Simulation summary

bond scission of adsorbed BHCl2 that gives BCl2* and H* on cobalt (0001) by r2SCAN+rVV10//rev-vdW-DF2 (remark: the same calculation in rev-vdW-DF2 missed its lab check) → energy barrier for the surface reaction from the adsorbed initial state 0.33 eV, apparent activation energy relative to the gas-phase reactant -1.56 eV
Al0.67Sc0.33N (wurtzite), Lu content 4.17% of cation sites, stress-free, one quasi-random Al30Sc16Lu2N48 cell by r2SCAN+rVV10 → average Born effective charge of Al perpendicular to the c axis 2.65 e, average Born effective charge of Al along the c axis 2.76 e, average Born effective charge of Sc perpendicular to the c axis 3.01 e, average Born effective charge of Sc along the c axis 3.26 e, average Born effective charge of Lu perpendicular to the c axis 2.86 e, average Born effective charge of Lu along the c axis 3.16 e
the gas-phase dissociation ZnMe(dmae) → ZnMe + dmae, dmae: 2-dimethylaminoethoxo by B2GP-PLYP-D3(BJ)//ωB97X-D3(BJ) (remark: not checked against measurements) → bond dissociation energy (BDE) at 0 K 4.33 eV
HCl attack on a WO2(OH)-OWO2OH cluster representing WO3 with W–O bond rupture in aqueous medium, 3 further explicit waters, etchant at 1 mol/L, its parts already together, a path on which the metal first binds the new group by PBE0-D3(BJ)/SMD//B3LYP-D4 (remark: this method missed its lab check; the change with temperature is unreliable; rough, as its top isn't a saddle; the metal has fewer neighbors than in many solids, so may react far more easily than its film; the metal may hold too few waters; ωB97M-V's barriers on metals are below measured ones; forms with a further bridge, which can be much lower, were left out) → log10 of the per-bond transition state theory rate in s⁻¹ at 80 °C with 1 M preformed etchant complex 6.3
O interstitial in an amorphous In-Zn mixed oxide (In:Zn = 5:1 by moles of metal), at a site where it rests at charge 0 as a peroxide ion, with O bonded to In at 2.19 Å, In at 2.26 Å, In at 2.37 Å, and O bonded to In at 2.18 Å, Zn at 2.20 Å, In at 2.23 Å by HSE06 (relaxed in HSE06) (remark: a learned potential made the glass; not checked against measurements, and a related check on crystals missed; the RPA puts such levels lower in energy; one site in one model) → (0/2−) charge transition level below the CBM 0.54 eV
C vacancy with 4 N in place of 4 Si beside it near the interface of SiO2 on the polar faces of 4H-SiC, 3.8 Å into the 4H-SiC from interface 1, the Si face, (0001), of 4H-SiC against SiO2 by DFT-HSE06 (remark: one site in one model; one charge is only metastable; includes a wider rearrangement of the stack; this method missed its lab check) → +4/+3 CTL referenced to the 4H-SiC VBM -0.11 eV
Al/Rh-terminated RhAl(110) with additional Al adatoms on top, 1.01 nm² cell by rev-vdW-DF2 → electron work function at a surface coverage of 13.8 nm⁻² 4.31 eV, q_Bader per adsorbate (average, 13.8 nm⁻²) 0.35 e, electron work function at a surface coverage of 15.8 nm⁻² 4.21 eV, q_Bader per adsorbate (average, 15.8 nm⁻²) 0.29 e
gas-phase dissociative ionization e⁻ + LaH(OMe)2 → LaH(OMe) + OCH3⁺ (rearranged) + 2 e⁻ by B2GP-PLYP-D3(BJ)//ωB97X-D3(BJ) (remark: not checked against measurements) → thermochemical reaction threshold ΔE(0 K) 11.96 eV
W in Im-3m, no. 229, freestanding 3.02 nm thick membrane with (111) surface orientation, made, 33 atomic layers, 300 K, current along [10-1] by PBEsol + non-self-consistent spin-orbit coupling on rescaled r2SCAN geometries (remark: not checked against measurements) → ballistic conductance per unit width 14.7 G₀/nm, Sharvin conductance per unit area 0.379 ×10¹⁵ S/m², ballistic conductance per unit area relative to bulk 0.460, fraction of bulk conductivity at the same constant scattering time 0.210
low-density a-InGaZnO4 (ρ = 5.53 g/cm³), In atom (with a share of the trapped electrons; neighbours O at 2.17, 2.18, 2.18 and 2.24 Å; nearest metal Ga at 2.62 Å; 3.84 Å from the defect) at interstitial H (charge -1; as a hydroxyl; nearest metals Ga at 2.6 Å, Ga at 2.7 Å, Zn at 2.8 Å, In at 2.9 Å and In at 3.0 Å) by LAK on r2SCAN geometries (remark: such values missed their lab check, which had only other elements; a learned potential made the glass; metals trap two of the electrons, and in HSE06 such forms are almost never as stable as charge +1; includes a lasting rearrangement of the glass; the sign means little, as η is near 1) → QCC C_Q for In-115 -249 MHz, asymmetry parameter η of the electric field gradient tensor 0.96
bare tetragonal SrTiO3(001), SrO-ended, etch step CF3I(g) → CF3 (on 1 O and 2 Sr) + I (on 2 Sr) (CF3I breaking its C-I bond), 1.21 nm² cell by ωB97M-V//r2SCAN+rVV10 (remark: not checked against measurements) → reaction barrier with respect to the adsorbed reactant 1.96 eV, transition-state energy relative to the separated reactants 1.16 eV, activation energy of the reverse reaction 4.92 eV
antipolar orthorhombic HfO2 (space group Pbca) in which scandium substitutes for 12.5% of the cations and fluorine for 6.25% of the anions, stress-free, one quasi-random Hf28Sc4O60F4 cell by r2SCAN+rVV10 → CN_eff(Sc) 7.0, mean bond length around Sc 2.147 angstrom, CN_eff(Hf) 6.8, mean bond length around Hf 2.130 angstrom, CN_eff(O) 3.5, mean bond length around O 2.127 angstrom
gas-phase dissociative electron attachment e⁻ + nBu → nPr⁻ + CH2, parent molecule: butyl radical by ωB97M-V//ωB97X-D3(BJ) (remark: not checked against measurements) → thermochemical reaction threshold ΔE(0 K) 4.27 eV
gas-phase dissociative electron attachment e⁻ + LaCl3(NCMe) → LaCl2(NCMe)⁻ + Cl, NCMe: acetonitrile by ωB97M-V//ωB97X-D3(BJ) (remark: not checked against measurements) → thermochemical reaction threshold ΔE(0 K) 3.25 eV
hydroxylated (-111) face of monoclinic-phase HfO2 bearing 2.3 terminal and 2.3 bridging OH groups per square nanometer, surface O atom (bonded to Hf, and to Hf of the adsorbate; 0.1 Å above the adsorbate-free surface's top heavy atom) beside the adsorbed product of the step O-H* + O-Hf(OH)3* → (O)2Hf(OH)2* + H2O (earlier: HfCl4 binds at O-H and loses Cl as HCl, then H2O replaces the grafted group's Cl with OH, releasing HCl (three times)), coverage 0.76 per nm² by HSE06 ΔSCF on r2SCAN+rVV10 geometries (remark: its lab check passed, but had no case like this; the product may have lower forms) → O 1s core-electron binding energy (CEBE) from the adsorbate-free substrate's vacuum level on a scale anchored to one measured line 535.03 eV, O 1s binding energy shift relative to the substrate peak -0.16 eV
Sn on Ga's site with added F near the interface of amorphous Al2O3 on amorphous InGaZnO4, 0.6 Å into the amorphous InGaZnO4 from interface 1 by DFT-r2SCAN (remark: one site in one model; includes a wider rearrangement of the stack; not checked against measurements) → energy to release F to an interstitial site 6.3 Å into amorphous InGaZnO4, Fermi level at the CBM of amorphous InGaZnO4 -0.94 eV